Calculated properties

## Li2(OH)Cl (space group Pnma)
DFT (r2SCAN) results
O quadrupolar coupling constant CQ (absolute value): 7.71 MHz
highest-frequency O NQR line: 2.31 MHz
Vzz(H): 4.32 ×10²¹ V/m²
H-site field-gradient asymmetry parameter: 0.00
H quadrupolar coupling constant CQ (absolute value): 0.298 MHz
highest-frequency H NQR line: 0.224 MHz